Simulation summary

RbSnF3 [R3c, rhombohedral] by DFT-r2SCAN -> net magnetic moment μ 0.00 μB per atom
LiGa2 [P6/mmm, hexagonal] by DFT-PBE -> net magnetic moment μ 0.00 μB per atom
Cs2CuAs [Cmcm, orthorhombic] by DFT-r2SCAN -> net magnetic moment μ 0.00 μB per atom
LiPaF6 [Fm-3m, cubic] by DFT-r2SCAN -> net magnetic moment μ 0.00 μB per atom
GaHf2NbO8 [I-4, tetragonal] by DFT-r2SCAN -> net magnetic moment μ 0.00 μB per atom
Hf2BeSi [Amm2] by DFT-PBEsol -> net magnetic moment μ 0.00 μB per atom
La2Pd2AsP [P-6m2, hexagonal] by DFT-r2SCAN -> net magnetic moment μ 0.00 μB per atom
La3Ru [I-42m, tetragonal] by DFT-r2SCAN -> net magnetic moment μ 0.00 μB per atom
BaCu3InS4 [Ama2] by DFT-HSE06 -> net magnetic moment μ 0.00 μB per atom
KCuZrSe3 [Cmcm, orthorhombic] by r²SCAN+rVV10 -> net magnetic moment μ 0.00 μB per atom
LuScAl2O6 [P-3m1] by DFT-r2SCAN -> net magnetic moment μ 0.00 μB per atom
Ba2CuAsS [P6_3/mmc, hexagonal] by DFT-r2SCAN -> net magnetic moment μ 0.00 μB per atom
Ta2VB4C [R-3m] by DFT-r2SCAN -> net magnetic moment μ 0.00 μB per atom
Li3Cu2Be [C2/m, monoclinic] by DFT-r2SCAN -> net magnetic moment μ 0.00 μB per atom
PbTaBrF6 [Cm, monoclinic] by DFT-r2SCAN -> net magnetic moment μ 0.00 μB per atom
TaBO4 [I41/amd] by DFT-r2SCAN -> net magnetic moment μ 0.00 μB per atom
yavapaiite-type BaGe(PO4)2 by DFT (LDA) -> net magnetic moment μ 0.00 μB per atom
SrIrPH [P3m1] by r²SCAN+rVV10 -> net magnetic moment μ 0.00 μB per atom
ordered BiBr1.5Cl1.5 [P-31m, trigonal] by r²SCAN+rVV10 -> net magnetic moment μ 0.00 μB per atom
Tl5Cu9Te10 [I-4, tetragonal] by DFT-r2SCAN -> net magnetic moment μ 0.00 μB per atom
Sr2GeO4 (strontium orthogermanate) [P2_1/c, monoclinic] by DFT-r2SCAN -> net magnetic moment μ 0.00 μB per atom
NaLi2Bi [Fm-3m] by r²SCAN+rVV10 -> net magnetic moment μ 0.00 μB per atom
TiPd7 [Fm-3m, cubic] by DFT-r2SCAN -> net magnetic moment μ 0.00 μB per atom
Li3CuO2 [R-3m, rhombohedral] by DFT-r2SCAN -> net magnetic moment μ 0.00 μB per atom
KSrRhH6 [F-43m, cubic] by r²SCAN+rVV10 -> net magnetic moment μ 0.00 μB per atom
AuCrS2 [R-3m, rhombohedral] by DFT-r2SCAN -> net magnetic moment μ 0.00 μB per atom
HfCoGe [P-62m, hexagonal] by DFT-r2SCAN -> net magnetic moment μ 0.00 μB per atom
K2NaBi [P6_3/mmc, hexagonal] by r²SCAN+rVV10 -> net magnetic moment μ 0.00 μB per atom
Ga2Te11(NH2)2 [P1, triclinic] by HSE06+D3 -> net magnetic moment μ 0.00 μB per atom
La2Cu2In [P4/mbm, tetragonal] by DFT-r2SCAN -> net magnetic moment μ 0.00 μB per atom
KFe2AsSe [Amm2] by DFT-r2SCAN -> net magnetic moment μ 0.00 μB per atom
Rb3TlCl4 [P4/mmm] by r²SCAN+rVV10 -> net magnetic moment μ 0.00 μB per atom